Within HSE06, neutral antisite titanium on the iridium sublattice in TiIrP (space group #62) (24 atoms per supercell) is found to have a density of states N(E) averaged over approximately E$_F$ ± 0.4 eV of 0.333 states/eV per atom. HfTi2Mn8Zn (space group P3m1) was studied in r2SCAN, where its density of states N(E) averaged over approximately E$_F$ ± 0.4 eV equals 1.064 states/eV per atom. TiMo$_3$ (space group #71) was studied in r2SCAN, where its density of states N(E) averaged over approximately E$_F$ ± 0.4 eV equals 0.668 states/eV per atom, its Voigt–Reuss–Hill shear modulus equals 86.41 GPa, its polycrystalline Young's modulus (Hill) equals 229.9 GPa, its Poisson's ratio (Hill) equals 0.331, its polycrystalline P-wave velocity equals 6.185 km s⁻¹ and its isotropic aggregate V$_S$ equals 3.112 km s⁻¹. Within HSE06, a bismuth-for-tin substitution (next to 2 Ge and 2 Sn) in Si$_2$GeSn (space group #25) (1 out of 8) is found to have a density of states N(E) averaged over approximately E$_F$ ± 0.4 eV of 0.152 states/eV per atom. Within PBEsol, TiNb$_4$Ge$_3$ (space group #140) is found to have a density of states N(E) averaged over approximately E$_F$ ± 0.4 eV of 0.643 states/eV per atom, a Voigt–Reuss–Hill shear modulus of 95.50 GPa, a polycrystalline Young's modulus (Hill) of 244.8 GPa, a c$_{11}$ of 348.5 GPa, a c$_{12}$ of 128.4 GPa and a c$_{13}$ of 105.5 GPa. Within MS0, a lead-for-indium substitution in Ag$_6$InAl (space group #148) (1 out of 4) is found to have a density of states N(E) averaged over approximately E$_F$ ± 0.4 eV of 0.270 states/eV per atom. A nickel-for-ruthenium substitution (next to 2 Al, 2 Rh, 4 Ru and 6 Ti) in Ti$_2$Ru$_3$RhAl$_2$ (space group #25) (1 out of 12) was studied in r2SCAN+rVV10, where its density of states N(E) averaged over approximately E$_F$ ± 0.4 eV equals 0.281 states/eV per atom. Within r2SCAN+D3(BJ)-ATM, a neutral vanadium vacancy (next to 7 V and 1 Zn) in V$_7$Zn (space group #166) (32 atoms per supercell) is found to have a density of states N(E) averaged over approximately E$_F$ ± 0.4 eV of 1.144 states/eV per atom.